Calculated properties

α-cristobalite SiO2(101) with 4.9 single silanols per nm², band of the skeletal bend at N bonded to two C and Si (mixed with the skeletal bend at Si bonded to two C, N and O; one mode per cell) at the reacting site after the step O-H* + SiMe2(NMe2)2 → O-SiMe2(NMe2)* + HNMe2, 1.6 nm² cell by r²SCAN+rVV10 (remark: the product may have lower forms; less sure, as it couples to atoms that were held) -> assigned motion's contribution to the vibrational band 39 %